Calculated properties

When Ni5Ge2Si3 in P21/c is calculated with r2SCAN, the formation enthalpy is -0.38 eV atom⁻¹.
We ran r2SCAN on the (102) surface of Li6Zn3Ga2WS12 in P222 (remark: perhaps lowered by a distortion) and found that its surface energy γ is 0.44 J/m².
We ran r2SCAN on the (001) surface of LuZr2Pt3Sn2Bi in Imm2 (remark: may be polar) and found that its surface energy γ is 1.66 J/m².
We ran r2SCAN+rVV10 on SnH6C2P2O6 in P31c and found that its magnetization M is 0.00 μB per atom.
We ran r2SCAN on NdMoN<sub>3</sub> in R-3c (remark: 4f moments left out) and found that its magnetization M is 0.00 μB per atom.
When PbAu8In7Se16 in P-4 is calculated with HSEsol, the magnetization M is 0.00 μB per atom.
We ran HSE06 on LiScZrSn2Ta2O13 in P21 and found that its calculated VBM–CBM gap is 5.31 eV.
We ran r2SCAN on Ca<sub>3</sub>AlGe<sub>2</sub> in Pnma and found that its calculated VBM–CBM gap is 0.00 eV.
When Ba<sub>4</sub>PbO<sub>6</sub> in R-3c is calculated with r2SCAN, the bulk modulus B<sub>0</sub> is 80 GPa.
We ran r2SCAN+D4 on Ti<sub>2</sub>Nb<sub>4</sub>N<sub>3</sub>Cl<sub>5</sub>F in Cm and found that its shear modulus μ is 16 GPa and its Young's modulus E is 42 GPa.
We ran G0W0 from r2SCAN, before the exciton on RaO (radium oxide) in Fm-3m and found that its calculated fundamental gap from G0W0 without electron–hole interaction is 3.57 eV.
When ZnH(OH) in P2<sub>1</sub>3 is calculated with r2SCAN, harmonic, the lowest optical phonon frequency ω<sub>opt</sub>(Γ) in r2SCAN (< 0 if imaginary) is 81 cm^-1, the frequency of the top phonon branch at Γ at the r2SCAN level, ignoring LO-TO splitting is 3633 cm^-1, the lowest cell-doubling phonon frequency (r2SCAN, negative if imaginary) is 52 cm^-1, the frequency of the leading phonon instability in r²SCAN (negative, 0 if no mode is unstable) is 0 cm^-1, the max. phonon freq. (r2SCAN) is 3635 cm^-1 and the mean vibrational frequency from the r²SCAN functional is 803 cm^-1.
When Sr6CuNi4O15 in C2 is calculated with r2SCAN, the calculated VBM–CBM gap is 0.67 eV.
We ran r2SCAN, from the Fermi surface on HfNi in Pnma and found that its mean free-carrier plasma frequency ω<sub>pl</sub> is 3.32 eV.
When an Y<sub>3</sub>Ge<sub>5</sub>Br(0 0 1) slab in Pmmn is calculated with r2SCAN+rVV10, the work function φ is 3.36 eV.
When Li<sub>4</sub>Sr<sub>2</sub>SbTe<sub>2</sub>Br in P3m1 is calculated with r2SCAN+rVV10, the formation enthalpy is -1.33 eV atom⁻¹.
We ran r2SCAN on Ni<sub>2</sub>BiTe in P-6m2 and found that its formation enthalpy is -0.08 eV atom⁻¹.
We ran RPA, on RPBE's structures on a CoNi<sub>2</sub>Cu<sub>4</sub>(0001) slab in R-3m (sites: 1) and found that its H adsorption energy (RPA) is -0.19 eV, its S adsorption energy (RPA) is -1.32 eV and its adsorption energy difference (H minus S) in the random phase approximation is 1.13 eV.
We ran r2SCAN on Sr<sub>3</sub>SiO<sub>5</sub> (tristrontium silicate) in I4/mcm and found that its calculated VBM–CBM gap is 4.65 eV.
We ran r2SCAN+U+rVV10 on ThTaMoO<sub>6</sub> in Pc and found that its largest atom-resolved magnetic moment is 1.64 μB, its volume magnetization μ<sub>0M</sub> is 0.00 T and its magnetic energy difference ΔE = E<sub>other</sub> − E<sub>FM</sub> (lowest-energy other order) is -18 meV per magnetic atom.
When Zr<sub>3</sub>NbN<sub>4</sub> in Cmmm is calculated with r2SCAN, the magnetization M is 0.00 μB per atom.
When TcB₆O₁₂ in P1̄, No. 2 is calculated with r2SCAN+rVV10, the bulk modulus B<sub>0</sub> is 57 GPa.
When TiW3O5(PO4)4 in Pc (no spin) is calculated with r2SCAN+U, the volume is 13.3 Å³ per atom.
We ran HSE06 on CaHf<sub>4</sub>N<sub>6</sub> in P2/m and found that its calculated lowest direct bandgap is 2.54 eV and its calculated E<sub>g</sub> (with SOC) is 2.33 eV.
When Tb2MgZrO6 in P21/c is calculated with r2SCANh, of the electrons alone, at long wavelengths, the refractive index is 1.988 and the Δn is 0.058.
We ran r2SCAN on FeTi6N4 in Cmcm and found that its formation enthalpy is -1.50 eV atom⁻¹.
When Li<sub>2</sub>WO<sub>4</sub>·H<sub>2</sub>O in Pna2<sub>1</sub> is calculated with r2SCAN, the formation enthalpy is -1.98 eV atom⁻¹.
We ran r2SCAN+rVV10 on Ta<sub>32</sub>Se<sub>5</sub>S<sub>8</sub> in Imm2 and found that its shear modulus μ is 59 GPa and its Young's modulus E is 150 GPa.
We ran r2SCAN on BiNbO5 in P21/c and found that its volume is 12.7 Å³ per atom.
When an Al<sub>2</sub>Ta<sub>3</sub>Si<sub>2</sub>S<sub>12</sub>(0001) slab in P-62m is calculated with r2SCAN, the surface energy γ is 0.04 J/m².
When Cs5Cu3Sn2S8 in P1 is calculated with r2SCAN+rVV10, the magnetization M is 0.00 μB per atom.
We ran r2SCAN+rVV10 on NbPo<sub>2</sub> in C2/m and found that its crystal density is 9.75 g cm⁻³, its energy relative to competing phases is -44 meV per atom, its cohesive energy per atom is 4.14 eV atom⁻¹ and its DOS at the Fermi level is 0.42 per eV per atom.